DFT results

Calculations on TlSbTe2 in P-1 with r2SCAN+rVV10 yield a density of 7.15 g/cc, a ΔE vs. competing phases of 33 meV per atom and an atomization energy per atom of 2.75 eV per atom. In the lab, TlSbTe2 (R-3m) shows a density of 7.26 g/cm³.

Calculations on YNi4Sn in P6/mmm with r2SCAN yield a density of 8.07 g/cc, a ΔE vs. competing phases of 43 meV per atom, an atomization energy per atom of 4.66 eV per atom and a N(E_F) of 0.75 per eV per atom.

With r2SCAN, we obtain for cubic Mg4SiN4 in P-43m a density of 2.95 g/cc, a ΔE vs. competing phases of 677 meV per atom and an atomization energy per atom of 3.85 eV per atom.

Calculations on monoclinic RbAlTe2 in C2/c with PBE yield a density of 3.74 g/cc, a ΔE vs. competing phases of -66 meV per atom and an atomization energy per atom of 3.07 eV per atom.

Calculations on ScFe4Si2 in Pnnm with PBE yield a density of 5.99 g/cc, a ΔE vs. competing phases of -6 meV per atom, an atomization energy per atom of 5.20 eV per atom and a N(E_F) of 0.71 per eV per atom.

Calculations on orthorhombic Au2ThCl6 in Ibam with r2SCAN+rVV10 yield a density of 5.54 g/cc, a ΔE vs. competing phases of 105 meV per atom and an atomization energy per atom of 3.91 eV per atom.

With PBEsol, we obtain for orthorhombic cobalt phosphoselenide in Pmn21 a density of 6.47 g/cc and a N(E_F) of 0.22 per eV per atom. When CoPSe (pyrite-type derivative, Pa-3) is measured, the density is 6.29 g/cm³ (298 K, high-pressure modification, X-ray density).

With r2SCAN, we obtain for Li3Zr3N5 in R3m a density of 4.82 g/cc.

Calculations on AgInSe2 in R-3m with r2SCAN+rVV10 yield a density of 7.13 g/cc, a ΔE vs. competing phases of 23 meV per atom, an atomization energy per atom of 3.28 eV per atom and a N(E_F) of 0.17 per eV per atom. Measurements on AgInSe2 (I-42d) find a cohesive energy of 3.122 eV per atom (heat of atomization). Measurements on AgInSe2 (chalcopyrite, I-42d) find a density of 5.81 g/cm³ (X-ray).

With r2SCAN, we obtain for monoclinic Mo3S4 in P21/m a density of 5.97 g/cc, a ΔE vs. competing phases of 144 meV per atom, an atomization energy per atom of 4.80 eV per atom and a N(E_F) of 0.29 per eV per atom. When Mo3S4 (R-3) is measured, the density is 5.2 g/cm³ (X-ray density from lattice parameters).

With r2SCAN, we obtain for half-Heusler VRuSb in F-43m a density of 8.39 g/cc, a ΔE vs. competing phases of 14 meV per atom and an atomization energy per atom of 4.82 eV per atom.

Calculations on monoclinic ScP2 in P21/c with r2SCAN yield a density of 3.46 g/cc, a ΔE vs. competing phases of 79 meV per atom, an atomization energy per atom of 4.65 eV per atom and a N(E_F) of 0.06 per eV per atom.

Calculations on orthorhombic K3AgTe5 in Amm2 with r2SCAN+rVV10 yield a density of 4.40 g/cc, an atomization energy per atom of 2.65 eV per atom and a N(E_F) of 0.408 per eV per atom.

Calculations on tetragonal KTlF4 in I41/a with r2SCAN yield a density of 5.62 g/cc, a ΔE vs. competing phases of 52 meV per atom and an atomization energy per atom of 3.44 eV per atom. In the lab, KTlF4 (P31) shows a density of 5.65 g/cm³ (measured density).

With PBE, we obtain for hexagonal antimony sesquioxide in P63 a density of 3.44 g/cc and an atomization energy per atom of 4.21 eV per atom. Experimentally, Sb2O3 (phase not stated) has a cohesive energy of 4.0547 eV per atom (0 K). Experimentally, Sb2O3 (valentinite, Pccn) has a density of 5.8292 g/cm³ (298 K, X-ray diffraction).

With r2SCAN+rVV10, we obtain for monoclinic Ba2VSeS4 in C2/m a density of 4.06 g/cc, a ΔE vs. competing phases of 12 meV per atom and an atomization energy per atom of 4.74 eV per atom.

With r2SCAN+U, we obtain for MnV2O6 in I-42d a density of 2.00 g/cc.

With r2SCAN+rVV10, we obtain for orthorhombic Na2NiS2 in Ibam a density of 2.88 g/cc, a ΔE vs. competing phases of 43 meV per atom and an atomization energy per atom of 3.59 eV per atom.

Calculations on CsHSO4 in P1 with r2SCAN yield a density of 3.34 g/cc. As measured, CsHSO4 (P21/c) has a density of 3.352 g/cm³ (289 K).

Calculations on orthorhombic NiSnO2(OH)2 in Fdd2 with r2SCAN+U yield a density of 5.73 g/cc and a ΔE vs. competing phases of -27 meV per atom.

With PBE, we obtain for CsMgSb in P4/nmm a density of 4.11 g/cc and an atomization energy per atom of 2.23 eV per atom.

Calculations on tetragonal Ta9W5Rh2 in I4/mmm with PBE yield a density of 16.84 g/cc, an atomization energy per atom of 8.13 eV per atom and a N(E_F) of 0.56 per eV per atom.

With PBEsol, we obtain for Cs2PbHf2O6 in I4/mmm a density of 7.73 g/cc.

With PBE, we obtain for rhombohedral BaNi12B6 in R-3m a density of 7.44 g/cc, a ΔE vs. competing phases of -26 meV per atom, an atomization energy per atom of 5.40 eV per atom and a N(E_F) of 0.51 per eV per atom.